Calculated properties

At the DFT-PBE level, CaNi4Sb12 (Im-3) shows a lattice constant a of 9.315 angstrom.

According to DFT-PBE, CoNiGeSi (P21) has a lattice constant a of 4.561 angstrom, a b of 4.585 angstrom, a lattice parameter c of 4.582 angstrom, a mass density of 7.569 g/cm³, a ⟨dNN⟩ of 2.352 angstrom and a lattice angle β of the conventional cell of 90.92 deg.

According to DFT-PBE, ZrTi6N7 (R-3m) (at 20 GPa) has a lattice constant a of 2.976 angstrom, a lattice parameter c of 51.10 angstrom, a mass density of 6.057 g/cm³, a ⟨dNN⟩ of 2.094 angstrom, a smallest first-neighbour distance of nitrogen of 2.075 angstrom and a maximum first-shell N–neighbour separation r_max of 2.216 angstrom.

According to DFT-PBEsol, ZrTaCu2 (P4mm) (at 2 GPa) has a lattice constant a of 4.429 angstrom, a lattice parameter c of 9.434 angstrom, a mass density of 10.75 g/cm³, a ⟨dNN⟩ of 2.677 angstrom, a smallest first-neighbour distance of zirconium of 2.698 angstrom and a maximum first-shell Zr–neighbour separation r_max of 3.266 angstrom.

According to DFT-PBE, Mn4Ru2Co9Si5 (R-3m) has a lattice constant a of 4.017 angstrom and a lattice parameter c of 49.27 angstrom.

At the PBE+U level, K2MnNiF7 (Imma) shows a lattice constant a of 7.666 angstrom, a b of 10.73 angstrom and a lattice parameter c of 7.980 angstrom.

According to DFT-PBEsol, CoAl (R-3m) (+1% biaxial strain in the (0001) plane) has a lattice constant a of 2.709 angstrom, a lattice parameter c of 11.44 angstrom, a mass density of 5.886 g/cm³, a ⟨dNN⟩ of 2.466 angstrom, a smallest first-neighbour distance of aluminum of 2.466 angstrom and a maximum first-shell Al–neighbour separation r_max of 2.709 angstrom. In experiments on unstrained Co0.4989Al0.4989 (alloy, B2, Pm-3m), the density is 6000 kg/m³ (polycrystal).

According to PBE+U, Sr2InNiO5 (Ima2) has a lattice constant a of 16.99 angstrom, a b of 5.626 angstrom and a lattice parameter c of 5.385 angstrom.

At the DFT-PBEsol level, Cu2NiSn (Pm) (+0.5% uniaxial strain along [100]) shows a lattice constant a of 4.697 angstrom, a b of 4.264 angstrom, a lattice parameter c of 5.315 angstrom, a mass density of 9.500 g/cm³, a ⟨dNN⟩ of 2.579 angstrom and a smallest first-neighbour distance of copper of 2.541 angstrom.

According to DFT-PBEsol, ordered AlAs0.5Sb0.5 (P3m1) (-2% equibiaxial strain in (0001)) has a lattice constant a of 4.093 angstrom, a lattice parameter c of 6.958 angstrom, a mass density of 4.123 g/cm³, a ⟨dNN⟩ of 2.502 angstrom, a smallest first-neighbour distance of antimony of 2.588 angstrom and a maximum first-shell Sb–neighbour separation r_max of 2.661 angstrom.

At the DFT-r2SCAN level, PtCu5 (C2/m) (under uniaxial strain of +1% in the [001] direction) shows a lattice constant a of 10.65 angstrom, a b of 2.699 angstrom, a lattice parameter c of 5.283 angstrom, a mass density of 11.58 g/cm³, a ⟨dNN⟩ of 2.517 angstrom and a smallest first-neighbour distance of platinum of 2.597 angstrom.

According to DFT-PBEsol, NaLaTi2O6 (I-42m) (-1.5% uniaxial strain along [001]) has a lattice constant a of 5.430 angstrom, a lattice parameter c of 7.680 angstrom, a mass density of 5.186 g/cm³, a ⟨dNN⟩ of 2.044 angstrom, a smallest first-neighbour distance of titanium of 1.920 angstrom and a maximum first-shell Ti–neighbour separation r_max of 1.953 angstrom.